With r²SCAN, we obtain for silicon at an interstitial site in Al3GaP4 (P-43m) (an ordered alloy) (remark: the guest may have taken a host atom's site) a dNN(Si–P) at q = +4 of 2.25 Å.